First-principles data

LiCu2SbS4 [I-42m]
functional: HSE06
volume: 20.4 Å³/atom